Within PBEsol on HSE06 bands + SOC, GeC (R-3m, No. 166) is found to have a basal-plane component of the electron mobility tensor at room temperature of 390.5 cm²/(V s) and a μ_n (⊥ stress, avg., 300 K) of 390.5 cm²/(V s).